Simulation summary

formula & symmetry & method & remark & energy given off on taking up F2 [eV per molecule] \\
\hline
W-Al compound WAl$_4$ & #8 & DFT (r2SCAN) & the crystal is unstable & 10.34 \\
Ti-Ta-Mo compound Ti$_2$TaMo$_2$ & #166 & r²SCAN+rVV10 & - & 10.00 \\